First-principles data

Calculations on the initial uptake of MoCl5 after the inhibitor pyridine (100 Pa; a layer with a one-molecule gap in each cell wherever it stays) on bare Mo(110) vs. AlN(0001) with every outermost Al atom capped, NH₂:NH₃ = 3:1 (gas-phase precursor at a pressure of 10 Pa) with transition-state theory on optB88-vdW//r2SCAN+rVV10 (no better than guessing on published processes) (remark: r2SCAN+rVV10 missed its lab check on sticking probabilities; first steps on ideal surfaces, not a film's selectivity; this approach missed its lab check on selectivity; uptake on AlN may be too low; uptake on Mo(110) may be too high) yield a log10 of the uptake rate ratio of Mo(110) to AlN at 250 °C of 2.9 and a log10 of the uptake rate ratio of Mo(110) to AlN at 400 °C of 3.3.